First-principles data

Ge1 S7 Ta4 in R3m, #160, mid pair | DFT-HSE06 | electronic DOS in a window of about ±0.4 eV centered on the Fermi energy: 0.419 states/eV per atom
Ga1 Ge4 La2 Zn3 in P-4m2, #115, neutral $\mathrm{Vac_{La}}$, simulation box of 30 atoms | WC | electronic DOS in a window of about ±0.4 eV centered on the Fermi energy: 0.306 states/eV per atom
Ga1 La2 Pt3 Si4 in C222, #21, $\mathrm{Lu_{La}}$, substitution level 1/6 | DFT-PBEsol | electronic DOS in a window of about ±0.4 eV centered on the Fermi energy: 0.323 states/eV per atom
Hf2Zr2MoC5 in R3m, neutral Mo-on-Zr antisite (site 2 of 2), 30-atom cell, from the pure elements | DFT-r2SCAN | energy of formation: 2.22 eV
θ-Al$_{2}$Cu in I4/mcm, #140, vanadium incorporated on the copper sublattice, 12.5% V-doped | DFT-PBEsol | electronic DOS in a window of about ±0.4 eV centered on the Fermi energy: 0.418 states/eV per atom
CaY3Zr2N6 in C2/m | DFT-r2SCAN | unit-cell edge length a: 14.67 Å | cell length b: 3.371 Å | unit-cell parameter c: 6.782 Å | crystal density: 5.827 g/cc | mean NN distance: 2.299 Å | ∠(a, c) of the conventional cell: 103.1 deg
Mo2 Ta1 Ti1 in P4mm, #99, (1 1 0) face, thickness t = 4.4 Å | mBEEF | E$_{vac}$ − E$_{F}$: 4.47 eV
Al1 Au1 S2 in R-3m, #166, neutral $\mathrm{Ar_{i}}$, simulation box of 64 atoms | DFT-r2SCAN | maximum displacement of a host atom from its unrelaxed position: 0.795 Å
Al5 As4 In1 P2 in P1, #1, neutral $\mathrm{Vac_{As}}$ (site 3 of 4), simulation box of 24 atoms | DFT-HSE06 (remark: doubtful: the moment doesn't fit the electron count, so bands are partly filled on this k-mesh) | theoretical largest E$_{g}$ near the Fermi energy: 0.985 eV | theoretical E$_{LUMO}$ − E$_{HOMO}$: 0.000 eV | net magnetic moment of the simulation cell (spin only): 0.750 μB | max. atomic spin moment m$_{s}$: 0.088 μB
Ag1 La1 Mg1 Si2 in I-4m2, #119, (1 0 0) face, thickness t = 8.5 Å | PBEsol+D3 | E$_{vac}$ − E$_{F}$: 3.74 eV
Al3 Ca2 Cu7 in P2/m, #10, $\mathrm{Hg_{Al}}$ (next to 2 Al and 6 Cu), substitution level 1/6 | DFT-r2SCAN | electronic DOS in a window of about ±0.4 eV centered on the Fermi energy: 0.415 states/eV per atom
C1 K1 N1 Se1 in Pbcm, #57, (0 1 0) face, thickness t = 16.7 Å | DFT-r2SCAN | E$_{vac}$ − E$_{CBM}$: 1.65 eV
Hf1 Si4 Ta4 Ti3 in Amm2, #38 | DFT-r2SCAN | electronic DOS in a window of about ±0.4 eV centered on the Fermi energy: 0.552 states/eV per atom | shear modulus (VRH average): 132.4 GPa | modulus of elasticity (Hill average): 321.1 GPa | energy of mixing ΔE$_{mix}$ (reference states: TaTiSi and HfTaSi, both in space group P4/mbm): 5.463 meV atom⁻¹ | Poisson's ratio (Hill): 0.212 | longitudinal acoustic velocity (polycrystalline average): 6.025 km s⁻¹
F8 Ni2 Pt1 in C2/m, #12 | MACE-MPA-0 (machine-learned potential) (remark: not the ground state) | atomic volume: 12.4 Å³ per atom
Au2 Rh1 Y1 in P4/mmm, #123, neutral $\mathrm{Ar_{i}}$, simulation box of 32 atoms | DFT-PBEsol | electronic DOS in a window of about ±0.4 eV centered on the Fermi energy: 0.380 states/eV per atom
Ba2 Cu1 Pt1 Sb2 in P-6m2, #187 | MS-PBEl (remark: doubtful) | electronic DOS in a window of about ±0.4 eV centered on the Fermi energy: 0.368 states/eV per atom
Cu1 Nb1 Ru1 in I4mm, #107, $\mathrm{Hf_{Nb}}$, substitution level 1/9 | rev-vdW-DF2 (remark: doubtful: it includes the strain energy of another functional's geometry) | substitution energy: -0.91 eV
Mg1 Pd4 Sc1 Sn2 in R-3m, #166, neutral $\mathrm{Vac_{Sn}}$, simulation box of 32 atoms | DFT-r2SCAN | average outward movement of the atoms coordinating the defect site: -0.002 Å | maximum displacement of a host atom from its unrelaxed position: 0.059 Å
K5HBr4 in I4/mmm | PET-OMat-S+D3(BJ) (machine-learned potential) | single-crystal elastic constant C44: 5.15 GPa | Poisson's ratio (Hill): 0.257 | longitudinal acoustic velocity (polycrystalline average): 3.163 km s⁻¹ | isotropic aggregate V$_{S}$: 1.810 km s⁻¹ | Debye temperature Θ$_{D}$ from the average sound velocity: 185.4 K
Nb4InC2P in P-6m2, (11-20) surface, 4.8 Å film | DFT-HSE06 | theoretical electronic band gap: 0.00 eV
Mg3 Ni4 Ti1 in P4/mmm, #123 | AM05 | electronic DOS in a window of about ±0.2 eV centered on the Fermi energy: 0.680 states/eV per atom
Ba3 Na1 O6 Sb1 in R-3c, #167, neutral $\mathrm{Na_{Ba}}$, vs. pure elements, 44 atoms/cell | DFT-r2SCAN | energy of formation: 4.79 eV
Ga2 In1 N4 Sc1 in C2/m, #12, neutral $\mathrm{Vac_{N}}$ (next to 3 Ga, 1 In and 2 Sc), vs. pure elements, 32 atoms/cell | DFT (LDA) (remark: doubtful: it includes the strain energy of another functional's geometry) | energy of formation: 3.11 eV
Au5 In3 in Cmcm, #63 | DFT-PBEsol | electronic DOS in a window of about ±0.4 eV centered on the Fermi energy: 0.331 states/eV per atom